Computed values

transition-state theory on optB88-vdW//r2SCAN+rVV10 gives the reaction Si-H* + Ru(PhEt)(Et-chd) → Si-Ru(Et-chd)(PhEt·H)* (Ru(PhEt)(Et-chd) = (1-ethyl-1,4-cyclohexadiene)(ethylbenzene)ruthenium) on Si(100) (2×1) reconstructed surface with every dimer atom capped by one H (supercell area 1.18 nm², p_gas = 10 Pa) (remark: r2SCAN+rVV10 missed its lab check on sticking probabilities; a higher saddle may lie on the way; a lower path may exist; crowded by its periodic images; with estimated vibrations) a log10 k_fwd (k_fwd in s⁻¹, adsorbed reactant) at 250 °C of -0.5.

transition-state theory on HSE06-D3(BJ)//r2SCAN+rVV10 gives the reaction Hf(MeCp)2Me(OMe) → Hf(MeCp)2(OMe)* + Me* (Hf(MeCp)2Me(OMe) = methoxo(methyl)bis(methylcyclopentadienyl)hafnium) on Cu₂O(100) model of the Cu native oxide, with 5.6 bridging OH sites per nm² (supercell area 1.43 nm², p_gas = 10 Pa) (remark: r2SCAN+rVV10 missed its lab check on sticking probabilities; with estimated vibrations) a log10 k_fwd (k_fwd in s⁻¹, adsorbed reactant) at 250 °C of 0.9.

transition-state theory on HSE06-D3(BJ)//r2SCAN+rVV10 gives the reaction [C2H3O2]* + Mo(CO)6 → [C2H3O2]Mo(CO)5* + CO at a full inhibitor layer of acetic acid (bound by AcOH + OH* → C2H3O2* + H2O; 3.4 per nm²), less one molecule per cell, on amorphous SiO₂ with 4.1 OH/nm² (supercell area 1.45 nm², p_gas = 10 Pa) (remark: not checked against measurements; one patch of a glass that a learned potential made; the slab has a lower form; with estimated vibrations) a log10 k_fwd (k_fwd in s⁻¹, adsorbed reactant) at 250 °C of -0.8.

transition-state theory on rev-vdW-DF2//r2SCAN+rVV10 gives the reaction BuSH → SBu* + H* (by S-H scission, opening one of the surface's Si-N bonds; BuSH = butanethiol) on amorphous Si3N4 with 4.3 NH2 and 4.3 NH per nm² (1.16 nm² cell, gas at 10 Pa) (remark: this method missed its lab check on sticking probabilities; its edge-sharing tetrahedra may be unusually reactive; one patch of a glass that a learned potential made; the slab has a lower form; with estimated vibrations) a log10 k_fwd (k_fwd in s⁻¹, adsorbed reactant) at 250 °C of 4.5.

transition-state theory on rev-vdW-DF2//r2SCAN+rVV10 gives the reaction MoCl5 → MoCl4* + Cl* at a full inhibitor layer of pivalic acid (bound by tBuCOOH + OH* → C5H9O2* + H2O; 3.6 per nm²) on amorphous Al2O3 with 7.2 OH per nm² (1.11 nm² cell, gas at 10 Pa) (remark: not checked against measurements; from a constrained structure, not a true saddle; one patch of a glass that a learned potential made; the slab has a lower form; with estimated vibrations) a log10 k_fwd (k_fwd in s⁻¹, adsorbed reactant) at 400 °C of -17.5.

transition-state theory on optB88-vdW//r2SCAN+rVV10 gives the reaction [C2H5O]* + Ru(EtCp)(dmpd) → dmpd* + [C2H5O]Ru(EtCp) (Ru(EtCp)(dmpd) = (2,4-dimethylpentadienyl)(ethylcyclopentadienyl)ruthenium) at a full inhibitor layer of ethanol (bound by EtOH → C2H5O* + ½ H2; 6.7 per nm²), less one molecule per cell, on pristine TiN(100) (supercell area 1.78 nm², p_gas = 10 Pa) (remark: not checked against measurements; from a constrained structure, not a true saddle; with estimated vibrations) a log10 k_fwd (k_fwd in s⁻¹, adsorbed reactant) at 250 °C of -42.3.

transition-state theory on rev-vdW-DF2//r2SCAN+rVV10 predicts that the reaction O-[C5H13O2Si]* + MoO2Cl2 → O-MoOCl2(O[C5H13O2Si])* at a full inhibitor layer of trimethoxy(propyl)silane (bound by Si(nPr)(OMe)3 + H* → SiC5H13O2* + CH4O; 2.3 per nm²) on hydroxylated monoclinic ZrO₂(-111) with 4.5 bridging OH nm⁻² (supercell area 1.33 nm², p_gas = 10 Pa) (remark: not checked against measurements; from a constrained structure, not a true saddle; the true top may be higher; with estimated vibrations) has a log10 k_fwd (k_fwd in s⁻¹, adsorbed reactant) at 400 °C of 4.1.

transition-state theory on rev-vdW-DF2//r2SCAN+rVV10 predicts that the reaction O-H* + HfI4 → O-HfI3* + HI at a full inhibitor layer of aniline (bound by aniline + OH* → C6H6N* + H2O; 4.2 per nm²), less one molecule per cell, on amorphous HfO₂ with 6.7 OH/nm² (supercell area 1.19 nm², p_gas = 10 Pa) (remark: not checked against measurements; one patch of a glass that a learned potential made; with estimated vibrations) has a log10 k_fwd (k_fwd in s⁻¹, adsorbed reactant) at 250 °C of 2.5.

transition-state theory on HSE06-D3(BJ)//r2SCAN+rVV10 gives the reaction SiH4 → SiH3* + H* (opening one of the surface's Si-Ge bonds) on Si₀.₅Ge₀.₅(100)-(2×1) slab with one H adsorbed on each atom of the surface dimers (supercell area 1.22 nm², p_gas = 10 Pa) (remark: r2SCAN+rVV10 missed its lab check on sticking probabilities; one random arrangement of the alloy; with estimated vibrations) a log10 k_fwd (k_fwd in s⁻¹, adsorbed reactant) at 250 °C of -7.9.

transition-state theory on optB88-vdW//r2SCAN+rVV10 predicts that the reaction O-H* + GeCl4 → O-GeCl3* + HCl on a-Si₂N₂O with NH₂, OH and NH surface densities of 1.7, 3.4 and 3.4 nm⁻² (supercell area 1.18 nm², p_gas = 10 Pa) (remark: r2SCAN+rVV10 missed its lab check on sticking probabilities; includes a surface proton's move; its edge-sharing tetrahedra may be unusually reactive; one patch of a glass that a learned potential made; the slab has a lower form; with estimated vibrations) has a log10 k_fwd (k_fwd in s⁻¹, adsorbed reactant) at 250 °C of 6.4.

transition-state theory on optB88-vdW//r2SCAN+rVV10 gives the reaction Hf(NMe2)4 → Hf(NMe2)3* + NMe2* (Hf(NMe2)4 = tetrakis(dimethylamido)hafnium) at a full inhibitor layer of (dimethylamino)trimethylsilane (bound by SiMe3(NMe2) + H* → SiC3H9* + C2H7N; 2.7 per nm²), less one molecule per cell, on amorphous MoO3 with 4.1 OH per nm² (a model of molybdenum's native oxide) (1.46 nm² cell, gas at 10 Pa) (remark: not checked against measurements; from a constrained structure, not a true saddle; its electronic state is in doubt; one patch of a glass that a learned potential made; with estimated vibrations) a log10 k_fwd (k_fwd in s⁻¹, adsorbed reactant) at 250 °C of -0.5.

transition-state theory on HSE06-D3(BJ)//r2SCAN+rVV10 predicts that the reaction MoOCl4* + H2 → MoHCl4(OH)* on amorphous Ta2O5 with 4.7 OH per nm², carrying the product of MoCl5 → MoCl4* + Cl* (with one of the surface's O pulled off it and onto the Mo in the product's settled form) (1.27 nm² cell, gas at 10 Pa) (remark: not checked against measurements; a higher saddle may lie on the way; one patch of a glass that a learned potential made; the precursor's own reaction is doubtful; the reference surface relaxed to a lower form; the slab has a lower form; with estimated vibrations) has a log10 k_fwd (k_fwd in s⁻¹, adsorbed reactant) at 250 °C of -9.0.

transition-state theory on optB88-vdW//r2SCAN+rVV10 gives the reaction [C2H3O2]* + Hf(OtBu)4 → OtBu* + [C2H3O2]Hf(OtBu)3* (Hf(OtBu)4 = tetrakis(tert-butoxo)hafnium) at a full inhibitor layer of acetic acid (bound by AcOH → C2H3O2* + ½ H2; 7.6 per nm²), less one molecule per cell, on bare Ru(0001) (1.57 nm² cell, gas at 10 Pa) (remark: not checked against measurements; from a constrained structure, not a true saddle; its electronic state is in doubt; with estimated vibrations) a log10 k_fwd (k_fwd in s⁻¹, adsorbed reactant) at 250 °C of -32.8.

transition-state theory on rev-vdW-DF2//r2SCAN+rVV10 gives the reaction [C2F3O2]* + HfCl4 → Cl* + [C2F3O2]HfCl3* at a full inhibitor layer of CF3COOH (bound by CF3COOH → C2O2F3* + ½ H2; 6.1 per nm²), less one molecule per cell, on bare Cu(111) (1.48 nm² cell, gas at 10 Pa) (remark: not checked against measurements; from a constrained structure, not a true saddle; the top may be a constrained point on the way into the layer; with estimated vibrations) a log10 k_fwd (k_fwd in s⁻¹, adsorbed reactant) at 250 °C of 7.6.

transition-state theory on ωB97M-V//r2SCAN+rVV10 gives the reaction O-H* + MoO2Cl2 → O-MoO2Cl* + HCl at a full inhibitor layer of butanethiol (bound by BuSH + OH* → C4H9S* + H2O; 2.7 per nm²), less one molecule per cell, on amorphous TiO₂ with 4.1 OH/nm² (supercell area 1.46 nm², p_gas = 10 Pa) (remark: not checked against measurements; one patch of a glass that a learned potential made; with estimated vibrations) a log10 k_fwd (k_fwd in s⁻¹, adsorbed reactant) at 400 °C of 3.5.

transition-state theory on optB88-vdW//r2SCAN+rVV10 gives the reaction MoCl5 → MoCl4* + Cl* at a full inhibitor layer of acetylacetone (enol) (bound by Hacac → C5H7O2* + ½ H2; 2.4 per nm²) on bare platinum(111) (supercell area 1.67 nm², p_gas = 10 Pa) (remark: not checked against measurements; a higher saddle may lie on the way; a surface atom is drawn up, over an unknown barrier; an unconfirmed saddle; the inhibitors move aside, over an unknown barrier; with estimated vibrations) a log10 k_fwd (k_fwd in s⁻¹, adsorbed reactant) at 400 °C of -1.2.